crystal	space group	system	method	remark	total magnetic moment per atom [μB/atom]
Fe6Al2O	Fm-3m	spins 120° order	HSE06	-	0.00
Ba2PdNiSb2	P-6m2	+1.2% biaxial strain in the (0001) plane	HISS	doubtful: the cells may be in different spin or electronic states, so their differences needn't come from the stated change	0.19
NbMn2Te6	C2/m	-0.8% biaxial strain in the (010) plane	HSEsol	-	0.69
FeCo3Si2	Cm	Cm order with 38% unlike pairs	PBEsol	-	0.65